DFT results

* α-cristobalite SiO2(101) slab bearing 4.9 single silanols (≡Si-OH) per square nanometer of surface, band of the symmetric Hf-C stretch of CH bonded to two C and Hf (mixed with the skeletal bend at N bonded to two C and Hf; skeletal bend at HfH bonded to five C, N and O; 2 modes per cell) at the reacting site after the step O-Hf(C5H5)(NMe2)2* → O-HfH(C5H5)(NMe2)* + MeN=CH2 (earlier: HfCp(NMe2)3 binds at O-H and loses NMe2 as HNMe2), 1.6 nm² cell: rev-vdW-DF2 (remark: such values missed their lab check in r2SCAN+rVV10; the product may have lower forms; less sure, as it couples to atoms that were held) harmonic wavenumber (intensity-weighted mean) 302 cm-1